First-principles data

crystal  symmetry  system  method  result
MoAu4  I4/mmm  -  PBEsol+D3(BJ)-ATM  density of states within about 0.2 eV of the Fermi level 0.444 states/eV per atom
IrCo6  R-3m  -  DFT-PBEsol  density of states within about 0.2 eV of the Fermi level 1.273 states/eV per atom; spin polarisation near the Fermi level -43.18 %; largest spin moment on one atom 1.721 μB
PtAuO2  P2/m  -3% axial strain in the [001] direction  revTPSS  density of states within about 0.2 eV of the Fermi level 0.390 states/eV per atom
ordered SiS1.5Se0.5  Fmm2  12 GPa  DFT (r2SCAN)  density of states within about 0.2 eV of the Fermi level 0.333 states/eV per atom
La2Ir3CuIn4  P-4m2  -  DFT-PBEsol  density of states within about 0.2 eV of the Fermi level 0.613 states/eV per atom
Pd5Cu  P4/mmm  in the unit cell of Pd5Ag  vdW-DF3-opt1  density of states within about 0.2 eV of the Fermi level 1.895 states/eV per atom
2H-niobium diselenide  -  +2% strain along the [11-20] axis, no transverse cell relaxation  vdW-DF3-opt1  density of states within about 0.2 eV of the Fermi level 0.982 states/eV per atom; energy relative to the unstrained cell 3.651 meV/atom; uniaxial stress, positive in tension 2.695 GPa
ZrVCu2Ga4  P4mm  +3% axial strain in the [100] direction  HSE12s  density of states within about 0.2 eV of the Fermi level 0.403 states/eV per atom